We ran HSE06 on Sr2PI [R-3m, no. 166] and found that its density ρ is 3.971 g cm⁻³, its average nearest-neighbour interatomic distance is 3.154 Å, its lattice constant a is 4.526 Å, its lattice constant c is 23.55 Å and its average of the 6 shortest interatomic distances from the P site is 3.021 Å.
When MgFeIrSn [F-43m, no. 216] is calculated with r2SCAN, the density ρ is 10.30 g cm⁻³, the average nearest-neighbour interatomic distance is 2.736 Å, the lattice constant a is 6.318 Å and the average of the 8 shortest interatomic distances from the Fe site is 2.736 Å.
When LaRuSn [P4/nmm] is calculated with r2SCAN, the density ρ is 7.840 g cm⁻³, the average nearest-neighbour interatomic distance is 2.844 Å, the lattice constant a is 4.608 Å, the lattice constant c is 7.154 Å and the average of the 4 shortest interatomic distances from the Sn site is 2.709 Å.
When Zn2TaN3 [C2/m, no. 12] is calculated with r2SCAN, the density ρ is 9.367 g cm⁻³, the average nearest-neighbour interatomic distance is 2.121 Å, the lattice constant a is 5.399 Å, the cell length b is 9.272 Å, the lattice constant c is 5.354 Å and the β (conventional cell) is 110.6 °.
When C10H15N3S8 [P1] is calculated with HSE06+D3, the density ρ is 1.542 g cm⁻³, the average nearest-neighbour interatomic distance is 1.244 Å, the lattice constant a is 6.025 Å, the cell length b is 8.705 Å, the lattice constant c is 9.562 Å and the average distance from the S site to the atoms in its nearest-neighbour shell is 1.548 Å.
We ran r2SCAN on CdSc4Ir2 [R-3m, no. 166] and found that its density ρ is 8.123 g cm⁻³, its average nearest-neighbour interatomic distance is 2.732 Å, its lattice constant a is 4.654 Å, its lattice constant c is 22.12 Å and its average of the 14 shortest interatomic distances from the Cd site is 3.050 Å.
When Mg6BiSbN [F-43m, no. 216] (under biaxial strain of +2% in the (001) plane) is calculated with r2SCAN, the density ρ is 4.531 g cm⁻³, the average nearest-neighbour interatomic distance is 2.386 Å, the minimum distance from Sb to its nearest neighbors is 3.144 Å, the longest Sb bond length in the first coordination shell is 3.223 Å and the strain along the (001) plane normal is -3.124 %.
When ordered Nb0.5Ta0.5S0.25Se1.75 [P3m1, no. 156] is calculated with r2SCAN+D3(BJ), the density ρ is 7.244 g cm⁻³, the average nearest-neighbour interatomic distance is 2.574 Å, the lattice constant a is 3.468 Å, the lattice constant c is 24.93 Å and the average of the 6 shortest interatomic distances from the Nb site is 2.596 Å.
When Ca6SO2I6 [P-31m, no. 162] is calculated with r2SCAN+D3(BJ), the density ρ is 4.131 g cm⁻³, the average nearest-neighbour interatomic distance is 2.775 Å, the lattice constant a is 6.947 Å, the lattice constant c is 10.25 Å and the average of the 3 shortest interatomic distances from the I site is 3.050 Å.
When IrPt2Si4 [C2/m] is calculated with r2SCAN, the density ρ is 10.66 g cm⁻³, the average nearest-neighbour interatomic distance is 2.397 Å, the lattice constant a is 11.84 Å, the cell length b is 3.334 Å, the lattice constant c is 6.102 Å and the β (conventional cell) is 116.0 °.
When Ti2NbMoS8 [Pmm2] is calculated with r2SCAN+rVV10, the density ρ is 3.911 g cm⁻³, the average nearest-neighbour interatomic distance is 2.428 Å, the lattice constant a is 3.300 Å, the cell length b is 12.17 Å, the lattice constant c is 5.721 Å and the average of the 6 shortest interatomic distances from the Nb site is 2.462 Å.
We ran rVV10 on NiTe2 [R-3m, no. 166] and found that its density ρ is 6.568 g cm⁻³, its average nearest-neighbour interatomic distance is 2.621 Å, its lattice constant a is 3.912 Å, its lattice constant c is 17.96 Å and its average of the 3 shortest interatomic distances from the Te site is 2.621 Å. Experiment gives NiTe2 (hexagonal, P-3m1) a density of 7.575 g/cm³ (300 K).
We ran PBEsol on URe2 [Fd-3m] and found that its density ρ is 19.13 g cm⁻³, its average nearest-neighbour interatomic distance is 2.809 Å, its lattice constant a is 7.512 Å and its average of the 6 shortest interatomic distances from the Re site is 2.656 Å.
When CrVMoN3 [P3m1, no. 156] is calculated with PBEsol (remark: doubtful), the density ρ is 7.475 g cm⁻³, the average nearest-neighbour interatomic distance is 2.040 Å, the lattice constant a is 2.911 Å, the lattice constant c is 7.290 Å and the average of the 6 shortest interatomic distances from the Mo site is 2.159 Å.
We ran HSE06 on V2Ti2O7 [Fd-3m, no. 227] and found that its density ρ is 4.645 g cm⁻³, its average nearest-neighbour interatomic distance is 1.962 Å, its lattice constant a is 9.603 Å and its average of the 8 shortest interatomic distances from the V site is 2.222 Å.
We ran PBEsol on FeCo2In [P4/mmm, no. 123] and found that its density ρ is 9.351 g cm⁻³, its average nearest-neighbour interatomic distance is 2.555 Å, its lattice constant a is 4.084 Å, its lattice constant c is 3.072 Å and its average of the 14 shortest interatomic distances from the In site is 2.724 Å.
When PdCu2F5 [C2/m, no. 12] is calculated with PBEsol, the density ρ is 4.805 g cm⁻³, the average nearest-neighbour interatomic distance is 1.886 Å, the lattice constant a is 6.063 Å, the cell length b is 10.18 Å, the lattice constant c is 4.168 Å and the β (conventional cell) is 118.0 °.
When IrFe5 [C2/m, no. 12] is calculated with PBEsol, the density ρ is 12.28 g cm⁻³, the average nearest-neighbour interatomic distance is 2.397 Å, the lattice constant a is 7.809 Å, the cell length b is 3.476 Å, the lattice constant c is 4.953 Å and the β (conventional cell) is 108.5 °.
When PbSn2HgSe4 [Cmmm] is calculated with r2SCAN, the density ρ is 7.441 g cm⁻³, the average nearest-neighbour interatomic distance is 2.963 Å, the lattice constant a is 8.427 Å, the cell length b is 12.03 Å, the lattice constant c is 4.233 Å and the average of the 6 shortest interatomic distances from the Se site is 2.994 Å.
We ran r2SCAN on LaAuTe2 [R-3m] and found that its density ρ is 7.934 g cm⁻³, its average nearest-neighbour interatomic distance is 3.115 Å, its lattice constant a is 4.634 Å, its lattice constant c is 19.95 Å and its average of the 6 shortest interatomic distances from the La site is 3.227 Å.
We ran r2SCAN on AuGeSb [F-43m, no. 216] and found that its density ρ is 9.259 g cm⁻³, its average nearest-neighbour interatomic distance is 2.835 Å, its lattice constant a is 6.548 Å and its average of the 4 shortest interatomic distances from the Ge site is 2.835 Å.
We ran HSE06 on Sr2BiAsO2Te3 [Cm] and found that its density ρ is 5.905 g cm⁻³, its average nearest-neighbour interatomic distance is 2.413 Å, its lattice constant a is 14.25 Å, its cell length b is 4.189 Å, its lattice constant c is 9.749 Å and its β (conventional cell) is 122.4 °.
We ran r2SCAN on KLaHf2O6 [Amm2, no. 38] and found that its density ρ is 7.628 g cm⁻³, its average nearest-neighbour interatomic distance is 2.187 Å, its lattice constant a is 8.237 Å, its cell length b is 5.768 Å, its lattice constant c is 5.782 Å and its average of the 5 shortest interatomic distances from the La site is 2.642 Å.
We ran r2SCAN+D3(BJ) on W3TiS6Te2 [Imm2, no. 44] and found that its density ρ is 7.211 g cm⁻³, its average nearest-neighbour interatomic distance is 2.454 Å, its lattice constant a is 3.258 Å, its cell length b is 25.99 Å, its lattice constant c is 5.695 Å and its average of the 6 shortest interatomic distances from the Ti site is 2.434 Å.
We ran r2SCAN on Ca2MgAg4Ga3 [P-4m2, no. 115] and found that its density ρ is 5.861 g cm⁻³, its average nearest-neighbour interatomic distance is 2.732 Å, its lattice constant a is 4.352 Å, its lattice constant c is 11.15 Å and its average distance from the Ag site to the atoms in its nearest-neighbour shell is 2.643 Å.
When B1 YSe ([001] axis strained uniaxially by +0.8%) is calculated with r2SCAN, the density ρ is 5.798 g cm⁻³, the average nearest-neighbour interatomic distance is 2.878 Å, the minimum distance from Y to its nearest neighbors is 2.878 Å, the longest Y bond length in the first coordination shell is 2.903 Å and the avg. transverse strain ε_T is -0.089 %.
When RuPdAs [F-43m, no. 216] is calculated with r2SCAN, the density ρ is 9.891 g cm⁻³, the average nearest-neighbour interatomic distance is 2.488 Å, the lattice constant a is 5.745 Å and the average of the 8 shortest interatomic distances from the As site is 2.488 Å.
We ran r2SCAN on Hg3Zn4S5Se2 [R3m, no. 160] and found that its density ρ is 6.077 g cm⁻³, its average nearest-neighbour interatomic distance is 2.413 Å, its lattice constant a is 3.987 Å, its lattice constant c is 70.36 Å and its average of the 4 shortest interatomic distances from the Hg site is 2.585 Å.
When SrBi2PbO6 [R3] is calculated with r2SCAN, the density ρ is 8.218 g cm⁻³, the average nearest-neighbour interatomic distance is 2.237 Å, the lattice constant a is 6.103 Å, the lattice constant c is 15.20 Å and the average of the 6 shortest interatomic distances from the Pb site is 2.220 Å.
We ran r2SCAN+rVV10 on NiV2Se6 [C2/m, no. 12] and found that its density ρ is 5.899 g cm⁻³, its average nearest-neighbour interatomic distance is 2.391 Å, its lattice constant a is 12.42 Å, its cell length b is 3.224 Å, its lattice constant c is 10.09 Å and its β (conventional cell) is 117.8 °.
When Rb5CuAs2 [R-3m, no. 166] is calculated with HSE06, the density ρ is 3.762 g cm⁻³, the average nearest-neighbour interatomic distance is 3.118 Å, the lattice constant a is 5.977 Å, the lattice constant c is 27.42 Å and the average distance from the Rb site to the atoms in its nearest-neighbour shell is 3.889 Å.
We ran r2SCAN on Mg4N2Se [Cmcm] and found that its density ρ is 3.481 g cm⁻³, its average nearest-neighbour interatomic distance is 2.196 Å, its lattice constant a is 3.336 Å, its cell length b is 10.93 Å, its lattice constant c is 10.69 Å and its average distance from the Mg site to the atoms in its nearest-neighbour shell is 2.197 Å.